Relaxed structures from a DFT study of interstitial O near the interface of SiO2 on the polar faces of 4H-SiC

They can include metastable forms and reference structures, such as a clean host or a free molecule. Learned potentials proposed many of the starting structures, and made any amorphous part.

A periodic cell (C182H16O127Si240), relaxed in HSE06:
565
Lattice="10.6704 11.089 0 -11.524 11.089 0 -0.8096 0.6209 25.9901" pbc="T T T"
C 4.056 4.633 0.51
C -4.944 6.817 0.649
C 3.162 7.627 0.633
C 2.737 18.693 0.634
C 0.971 5.298 0.73
C 6.147 6.863 0.701
C -2.829 9.021 0.705
C 8.26 9.044 0.699
C -3.564 12.129 0.739
C 7.538 12.138 0.749
C -6.594 12.715 0.653
C 4.507 12.709 0.716
C 0.512 16.379 0.74
C 1.888 2.376 0.769
C -1.078 3.049 0.805
C -1.909 6.06 0.808
C 0.181 8.286 0.815
C -5.794 9.798 0.781
C 5.303 9.813 0.802
C -8.781 10.551 0.767
C 2.319 10.563 0.779
C -0.676 11.194 0.783
C 10.424 11.202 0.774
C 1.455 13.46 0.8
C -1.513 14.132 0.807
C -4.497 14.974 0.78
C 6.609 14.966 0.794
C -2.351 17.159 0.779
C -0.253 19.376 0.808
C 3.594 15.694 1.064
Si 2.751 5.851 1.177
Si -7.897 13.983 1.24
Si 2.246 16.984 1.222
Si -5.294 5.131 1.343
Si -3.244 7.308 1.333
Si -6.219 8.061 1.312
Si 4.87 8.081 1.34
Si -4.068 10.318 1.272
Si 7.029 10.329 1.29
Si -5.792 16.216 1.293
Si -3.678 18.415 1.335
Si 1.46 19.905 1.344
Si 0.613 3.576 1.396
Si -2.348 4.313 1.4
Si -0.224 6.58 1.444
Si 1.892 8.816 1.353
Si -1.121 9.491 1.385
Si -7.064 11.031 1.362
Si 4.032 11.022 1.395
Si -10.064 11.745 1.386
Si 1.022 11.734 1.404
Si -4.932 13.259 1.354
Si 6.173 13.257 1.384
Si 3.178 13.885 1.353
Si 0.168 14.658 1.409
Si -2.792 15.409 1.384
Si -0.678 17.677 1.438
Si -1.551 20.591 1.376
Si -1.897 12.446 1.509
Si 9.21 12.451 1.511
C 2.749 5.838 3.129
C -3.227 7.309 3.223
C -6.217 8.056 3.204
C 4.875 8.065 3.223
C 1.902 8.799 3.241
C -4.066 10.305 3.191
C 7.031 10.311 3.203
C -7.062 11.028 3.24
C -4.933 13.235 3.238
C -7.904 13.982 3.166
C -5.799 16.196 3.194
C 5.305 16.191 3.243
C 2.321 16.915 3.176
C -3.652 18.406 3.223
C 1.476 19.886 3.232
C 0.622 3.604 3.271
C -2.358 4.35 3.271
C -0.223 6.565 3.295
C -1.103 9.513 3.265
C 4.032 11.022 3.268
C 1.036 11.745 3.28
C -10.055 11.752 3.265
C -1.926 12.469 3.341
C 9.177 12.473 3.343
C 6.17 13.235 3.262
C 3.185 13.959 3.253
C 0.187 14.689 3.282
C -2.792 15.445 3.258
C -0.658 17.657 3.291
C -1.529 20.608 3.259
Si 2.344 4.121 3.826
Si 4.446 6.334 3.826
Si -4.506 8.565 3.831
Si 6.589 8.566 3.837
Si -6.216 14.472 3.844
Si -4.091 16.682 3.849
Si 4.025 17.433 3.844
Si 0.213 1.891 3.928
Si -0.647 4.838 3.899
Si -3.638 5.593 3.872
Si 1.496 7.065 3.856
Si -1.519 7.797 3.887
Si -7.489 9.3 3.859
Si 3.604 9.292 3.879
Si 0.611 10.012 3.891
Si -2.377 10.743 3.902
Si 8.725 10.747 3.906
Si -5.355 11.512 3.861
Si 5.743 11.508 3.881
Si 2.747 12.228 3.901
Si -8.338 12.262 3.857
Si -0.224 12.973 3.935
Si -3.23 13.719 3.889
Si 7.878 13.716 3.905
Si 4.89 14.459 3.882
Si 1.897 15.196 3.863
Si -1.089 15.928 3.896
Si 1.047 18.171 3.864
Si -1.952 18.893 3.887
Si 0.188 21.113 3.88
C 2.344 4.121 5.735
C 4.452 6.339 5.728
C 1.492 7.067 5.749
C -4.508 8.56 5.729
C 6.587 8.562 5.735
C -6.212 14.466 5.742
C -4.085 16.683 5.74
C 4.027 17.429 5.736
C 1.063 18.159 5.749
C 0.202 1.894 5.798
C -0.653 4.844 5.774
C -3.652 5.592 5.754
C -1.516 7.801 5.768
C -7.489 9.298 5.752
C 3.605 9.295 5.768
C 0.618 10.02 5.78
C -2.376 10.748 5.779
C 8.723 10.751 5.783
C -5.355 11.501 5.75
C 5.742 11.501 5.766
C 2.753 12.247 5.785
C -8.34 12.258 5.758
C -0.229 12.979 5.802
C -3.23 13.718 5.767
C 7.872 13.717 5.779
C 4.888 14.464 5.765
C 1.913 15.208 5.754
C -1.085 15.935 5.77
C -1.944 18.895 5.767
C 0.193 21.115 5.771
Si 0.643 3.625 6.385
Si -2.365 4.355 6.381
Si 2.763 5.839 6.386
Si -0.216 6.574 6.373
Si -3.233 7.327 6.365
Si -6.211 8.067 6.371
Si 4.884 8.06 6.375
Si 1.905 8.79 6.396
Si -1.091 9.525 6.401
Si -4.084 10.273 6.394
Si 7.016 10.271 6.402
Si -7.06 11.023 6.387
Si 4.038 11.013 6.405
Si 1.047 11.746 6.416
Si -10.041 11.754 6.404
Si -1.951 12.478 6.385
Si 9.155 12.479 6.392
Si -4.94 13.223 6.375
Si 6.164 13.218 6.391
Si -7.91 13.978 6.388
Si 3.184 13.971 6.401
Si 0.205 14.711 6.387
Si -2.802 15.447 6.37
Si -5.796 16.196 6.359
Si 5.306 16.197 6.37
Si 2.333 16.931 6.389
Si -0.651 17.664 6.369
Si -3.663 18.413 6.361
Si 1.481 19.888 6.386
Si -1.514 20.617 6.399
C -0.211 6.58 8.246
C -3.235 7.332 8.236
C -2.796 15.445 8.242
C -5.799 16.2 8.239
C 5.302 16.201 8.243
C -0.64 17.671 8.238
C -3.663 18.421 8.233
C 0.647 3.627 8.259
C -2.364 4.356 8.252
C 2.76 5.84 8.28
C -6.208 8.065 8.259
C 4.887 8.061 8.266
C -9.19 8.799 8.271
C 1.907 8.793 8.281
C -1.087 9.531 8.281
C -4.084 10.278 8.282
C 7.015 10.277 8.289
C -7.062 11.02 8.281
C 4.037 11.015 8.292
C -10.043 11.759 8.29
C 1.05 11.753 8.295
C -1.95 12.476 8.252
C 9.152 12.478 8.259
C -4.944 13.213 8.255
C 6.157 13.212 8.265
C -7.91 13.973 8.284
C 3.188 13.97 8.287
C 0.215 14.714 8.255
C 2.334 16.931 8.275
C -1.512 20.624 8.279
Si -1.933 6.115 8.826
Si -1.489 14.191 8.841
Si -4.534 14.945 8.832
Si 6.567 14.945 8.839
Si -2.363 17.203 8.819
Si -1.053 3.103 8.853
Si 1.054 5.345 8.914
Si -4.932 6.832 8.888
Si -7.906 7.57 8.907
Si 3.189 7.563 8.92
Si 0.198 8.299 8.904
Si -2.801 9.046 8.904
Si -5.788 9.785 8.92
Si 5.311 9.779 8.927
Si -8.763 10.524 8.914
Si 2.333 10.518 8.919
Si -11.759 11.265 8.909
Si -0.667 11.263 8.908
Si -3.651 12.005 8.914
Si 7.451 12.004 8.921
Si -6.641 12.739 8.94
Si 4.459 12.735 8.943
Si -9.612 13.49 8.927
Si 1.482 13.486 8.921
Si -7.489 15.696 8.919
Si 3.609 15.695 8.913
Si 0.624 16.435 8.901
Si -5.36 17.918 8.889
Si -0.228 19.39 8.896
Si -3.226 20.133 8.904
C -1.041 3.093 10.709
C -1.933 6.121 10.67
C -1.476 14.18 10.693
C -4.543 14.936 10.678
C 6.559 14.936 10.684
C -2.361 17.21 10.662
C 1.053 5.343 10.82
C -4.931 6.832 10.779
C -7.901 7.576 10.8
C 3.194 7.567 10.822
C 0.195 8.295 10.79
C -2.802 9.046 10.793
C -5.787 9.787 10.82
C 5.312 9.782 10.826
C -8.767 10.527 10.799
C 2.331 10.521 10.8
C -11.763 11.275 10.797
C -0.669 11.273 10.792
C -3.646 12.012 10.818
C 7.454 12.011 10.826
C -9.614 13.5 10.829
C 1.483 13.497 10.814
C -7.485 15.698 10.822
C 3.615 15.696 10.807
C 0.625 16.433 10.797
C -5.357 17.918 10.781
C -0.231 19.385 10.781
C -3.227 20.134 10.794
C -6.643 12.739 10.866
C 4.458 12.735 10.861
Si -2.363 4.354 11.092
Si -2.793 15.443 11.082
Si -5.325 5.094 11.382
Si -0.257 6.562 11.399
Si -3.215 7.3 11.386
Si -9.198 8.802 11.41
Si 1.898 8.8 11.423
Si -1.084 9.544 11.394
Si -4.077 10.282 11.438
Si 7.022 10.279 11.441
Si -10.05 11.766 11.408
Si 1.046 11.763 11.399
Si -1.938 12.515 11.449
Si -4.917 13.255 11.449
Si 0.173 14.71 11.43
Si -5.751 16.181 11.388
Si 2.341 16.94 11.418
Si -0.684 17.65 11.384
Si -3.64 18.387 11.384
Si -1.508 20.631 11.392
Si -1.508 1.425 11.456
Si 0.606 3.622 11.46
Si 2.767 5.844 11.457
Si -6.197 8.065 11.457
Si 4.902 8.059 11.466
Si -7.073 11 11.483
Si 4.024 10.996 11.482
Si 6.18 13.253 11.453
Si -7.921 13.991 11.503
Si 3.178 13.985 11.483
C -2.356 4.339 12.813
C -2.785 15.428 12.803
C 1.051 11.767 13.245
C -5.279 5.084 13.257
C -0.285 6.532 13.296
C -3.197 7.27 13.276
C -9.218 8.798 13.28
C 1.878 8.799 13.297
C -1.081 9.559 13.258
C -4.077 10.283 13.322
C 7.021 10.282 13.326
C -10.045 11.768 13.262
C -5.703 16.172 13.264
C 2.365 16.958 13.296
C -0.711 17.62 13.279
C -3.62 18.358 13.275
C -1.505 20.647 13.258
C -1.513 1.453 13.428
C 0.566 3.627 13.411
C 2.788 5.861 13.359
C -6.18 8.06 13.393
C 4.92 8.056 13.403
C -7.075 10.982 13.408
C 4.021 10.981 13.402
C -1.938 12.543 13.413
C -4.899 13.27 13.376
C 6.193 13.271 13.382
C 3.161 14.005 13.427
C 0.137 14.716 13.355
C -7.938 14.013 13.464
Si -0.904 4.794 13.844
Si -3.461 5.437 13.786
Si -1.502 7.817 13.842
Si -1.323 15.878 13.822
Si -3.879 16.524 13.786
Si -1.925 18.902 13.838
Si -2.742 2.882 13.872
Si -6.548 6.302 13.896
Si 4.561 6.3 13.924
Si 1.422 7.074 13.896
Si -10.478 10.046 13.879
Si 0.615 10.056 13.883
Si -2.366 10.78 13.924
Si 8.731 10.773 13.927
Si -3.159 13.971 13.867
Si 1.83 15.287 13.944
Si 1 18.155 13.864
Si 0.226 1.873 13.993
Si 2.249 4.2 14.044
Si -4.435 8.529 13.952
Si 6.666 8.526 13.955
Si -7.546 9.213 14.036
Si 3.557 9.218 14.038
Si -5.348 11.525 13.968
Si 5.742 11.522 13.969
Si -8.362 12.237 13.965
Si 2.728 12.236 13.957
Si -0.196 12.972 13.972
Si -6.169 14.507 13.961
Si 4.916 14.51 13.953
C -2.38 4.408 15.129
C -2.79 15.494 15.119
H 1.26 7.141 15.343
H 0.851 18.22 15.31
O -6.339 6.175 15.524
O -1.563 7.944 15.47
O -10.427 10.214 15.522
O 0.65 10.24 15.523
O -2.369 10.511 15.549
O 1.602 15.615 15.521
O -1.984 19.031 15.467
O 4.811 6.168 15.551
O -4.111 8.561 15.58
O 6.992 8.559 15.582
O -7.79 8.93 15.648
O 8.738 10.507 15.554
O 5.64 11.542 15.583
O -5.433 11.56 15.584
O -8.574 12.116 15.593
O 2.517 12.111 15.582
O 0.022 12.793 15.604
O -5.999 14.727 15.589
O 5.054 14.737 15.582
O 0.426 1.656 15.651
O 1.998 4.495 15.658
O 3.336 8.942 15.655
Si -2.616 9.005 16.117
Si -3.038 20.086 16.12
H -2.401 4.449 16.214
Si -9.999 11.63 16.221
Si 1.066 11.675 16.204
H -2.793 15.526 16.204
Si -6.325 16.009 16.523
Si 4.711 16.024 16.509
Si 1.912 16.222 16.98
H -0.721 1.783 17.089
Si 2.409 5.151 17.091
O 2.451 6.766 17.086
Si -8.058 8.236 17.112
Si 3.059 8.271 17.122
O 1.952 17.839 17.075
Si -5.279 11.848 17.153
Si 5.764 11.861 17.15
O 6.998 12.88 17.34
O -4.002 12.813 17.357
O -7.637 15.673 17.4
O 3.388 15.692 17.372
O -4.875 5.315 17.635
O -2.362 8.95 17.683
O -6.597 12.606 17.732
O 4.424 12.574 17.721
O -5.239 16.364 17.658
O -2.787 20.03 17.686
O -6.6 8.178 17.796
O -9.88 11.494 17.821
O 1.188 11.527 17.812
O -1.101 1.563 17.948
O 4.487 8.241 17.862
O -5.07 10.402 17.86
O 6.037 10.433 17.876
O 2.026 9.118 18.037
O -1.504 12.588 18.033
O 0.883 15.491 17.967
O -9.04 9.101 18.067
O 1.515 4.61 18.323
Si -2.901 13.261 18.445
Si 8.16 13.258 18.394
O -2.405 3.791 18.514
H -0.748 12.896 18.544
O -2.764 14.884 18.512
Si -5.555 9.063 18.636
O -2.169 6.494 18.72
Si 5.559 9.113 18.684
O -2.578 17.586 18.732
Si -2.731 8.001 18.932
Si -9.632 10.324 18.95
Si 1.457 10.347 18.922
Si -3.153 19.088 18.942
O -4.341 8.077 19.033
O 6.757 8.093 19.048
Si -6.963 13.331 19.137
Si 4.055 13.365 19.097
Si -5.27 5.078 19.235
O 2.498 13.753 19.192
O -8.528 13.716 19.273
Si -5.612 16.139 19.261
O -6.048 14.601 19.439
O 5.01 14.613 19.357
Si 1.31 14.835 19.397
Si -2.44 5.085 19.488
Si -2.781 16.168 19.508
Si 1.891 3.733 19.646
H -6.306 5.989 19.7
O 0.052 10.062 19.659
H -6.645 17.058 19.731
O -0.372 21.137 19.676
O 7.749 12.557 19.795
O -3.414 12.676 19.871
O -6.254 9.552 19.993
O 0.025 14.021 20.003
O -3.918 5.244 20.118
O 4.896 9.633 20.053
O 2.505 10.668 20.137
O -4.267 16.303 20.145
O 0.529 3.041 20.181
O -8.588 10.671 20.164
O -2.073 8.629 20.252
O -6.564 12.258 20.264
O 4.467 12.328 20.259
O 1.606 16.067 20.341
O -2.511 19.72 20.261
O -1.347 4.861 20.652
Si -7.036 10.777 20.666
Si 4.039 10.843 20.677
O -1.677 15.95 20.657
Si -1.032 9.725 20.807
Si -1.443 20.777 20.836
O 2.436 4.684 20.872
Si -0.519 3.62 21.283
O -1.868 11.017 21.297
O 9.233 10.979 21.349
Si -2.818 12.338 21.326
Si 8.248 12.269 21.296
Si -0.806 14.704 21.251
O -1.537 2.469 21.741
O 1.053 6.729 21.762
O -1.866 13.581 21.761
O 0.813 17.854 21.785
Si 1.533 16.355 22.006
O -0.269 9.036 22.064
O 3.213 15.845 22.062
O -0.68 20.054 22.059
Si 1.651 5.274 22.167
O -6.534 10.717 22.21
O 4.469 10.835 22.247
O 6.912 12.104 22.231
O -4.127 12.104 22.281
O 0.269 15.256 22.335
O 0.408 4.25 22.477
Si -0.165 18.679 22.738
Si 0.183 7.663 22.755
Si -5.447 11.567 23.075
Si 5.589 11.668 23.088
O -1.123 6.802 23.221
O -1.485 17.801 23.173
O 2.527 5.525 23.508
Si 3.437 16.236 23.605
O 4.792 12.867 23.84
O 1.941 16.797 23.757
O -6.297 12.679 23.852
O -5.903 6.03 24.016
O 1.127 7.966 24.043
O -2.262 4.465 24.131
O -2.692 15.547 24.134
O 0.626 19.096 24.099
O -7.442 14.793 24.238
O -1.316 2.047 24.344
O -7.166 8.168 24.28
O 3.911 8.19 24.275
O -4.413 8.267 24.282
O 6.627 8.317 24.287
O 8.666 10.427 24.344
O -4.922 10.676 24.308
O 6.11 10.753 24.315
O -1.761 13.121 24.35
O -6.456 17.095 24.32
O -8.682 10.099 24.378
O 2.398 10.15 24.363
O -2.37 10.377 24.363
O -11.1 11.226 24.355
O 0.02 11.275 24.361
O -8.901 12.653 24.379
O 2.22 12.725 24.414
Si -1.5 5.881 24.484
Si -1.921 16.966 24.467
O 3.599 15.001 24.641
Si -7.856 16.275 24.608
Si -5.77 7.476 24.737
Si 5.298 7.533 24.823
Si -8.674 8.52 24.756
Si 2.426 8.587 24.773
Si -3.78 9.685 24.838
Si 7.26 9.745 24.832
Si -7.457 13.294 24.758
Si 3.634 13.414 24.82
Si -9.593 11.296 24.911
Si 1.52 11.36 24.926
Si -1.454 11.631 24.908
Si 9.633 11.635 24.899
Si -2.287 3.126 25.071
Si -2.724 14.21 25.069
O -0.095 5.671 25.309
O -0.55 16.747 25.339
O -2.97 17.869 25.336
O -2.541 6.761 25.369
O -4.074 13.232 25.36
O 7.034 13.235 25.367
H 0.996 3.005 25.665
H -0.646 8.862 25.711
H -6.633 10.436 25.678
H 4.454 10.456 25.701
H 0.614 14.107 25.694
H -5.279 15.582 25.676
H 5.793 15.596 25.689
H -1.076 19.947 25.704
